Task: estimate the DD-PBE0 on HSE06 geometries result for a complex of a Ca-for-Ga substitution and a Fe-for-Ga substitution (CaGa–FeGa) in wurtzite GaN in P6₃mc (charge -1, spin 5/2, about Cs symmetry, nucleus: Ga with 4 N at 1.89 to 1.97 Å, 3.29 Å from the atom with the most spin, mean of 2 alike) (remark: the isotropic part lacks core polarization).
Answer: isotropic ⁶⁹Ga hyperfine coupling a 7.63 MHz and axial ⁶⁹Ga hyperfine coupling b (A∥ = a + 2b) 0.86 MHz